Simulation summary

compound; space group; case; method; electronic DOS in a window of about ±0.2 eV centered on the Fermi energy [states/eV per atom]; strain-induced change in total energy [meV atom⁻¹]; applied uniaxial stress (σ > 0 for tension) [GPa]
tetragonal N5Nb2Ti3; I4/mmm; +3% uniaxial strain along [100]; DFT-LDA; 0.441; 11.02; 12.03